{"compound": "theta-Al₂O₃", "system": "fluorine-vacancy pair (F_O–V_O), charge 0, spin 1/2, on the O site with 3 Al at a mean 1.83 Å and the O site with 3 Al at a mean 1.79 Å, about C1 symmetry, nucleus: Al with 2 O at 1.82 to 1.85 Å and 1 Al at 2.46 Å, with the most spin", "method": "DD-PBE0 on HSE06 geometries", "²⁷Al quadrupolar coupling constant [MHz]": 22.1, "site spin magnetisation (Voronoi-cell integration) [electrons]": 0.271}